Simulation summary

[HISS] LaPdCuSn2 (100) in P4/nmm, no. 129, thickness t = 6.7 Å: work function = 4.04 eV
[r²SCAN+rVV10] ZrNi2Sn (11-20) in P63/mmc, no. 194, thickness t = 10.6 Å: work function = 4.52 eV
[TM] YAuSi (10-10) in P-62m, no. 189, thickness t = 6.0 Å: work function = 3.18 eV
[DFT-PBEsol] Ca2GaAl2 (010) in C2/m, no. 12, thickness t = 8.9 Å: work function = 3.52 eV
[DFT (r2SCAN)] Ru2RhCoAl4 in R3m, (11-20) surface, 8.3 Å film: work function = 4.75 eV
[PBEsol+SOC] DyNiIn2 (010) in Cmcm, no. 63, thickness t = 10.2 Å: work function = 3.20 eV
[hybrid DFT (HSE06)] Hf2ZrC2N (11-20) in P3m1, no. 156, thickness t = 6.5 Å: work function = 3.03 eV
[DFT-PBEsol] Hf5TiN5 (100) in C2/m, no. 12, thickness t = 14.1 Å: work function = 3.36 eV
[DFT-PBEsol] AgCu2Al4 (10-11) in R-3m, no. 166, thickness t = 12.0 Å: work function = 4.31 eV
[vdW-DF-C09] VCrIrSi (110) in F-43m, no. 216, thickness t = 8.2 Å: work function = 4.63 eV
[r²SCAN+rVV10] Y3PdCu2 (110) in P4/mmm, no. 123, thickness t = 9.7 Å: work function = 3.30 eV
[DFT-PBEsol] Sc3Co2Pd (110) in P4/mmm, no. 123, thickness t = 4.4 Å: work function = 3.44 eV